DFT results

formula	theory	remark	barrier height from the separately adsorbed reactants [eV]
reaction of adsorbed cyclo[CCHCH2CHCHCHCHCH] with adsorbed O to adsorbed cyclo[CCCH2CHCHCHCHCH] and OH on Rh(100)	optB88-vdW//rev-vdW-DF2	the same calculation in rev-vdW-DF2 missed its lab check	1.13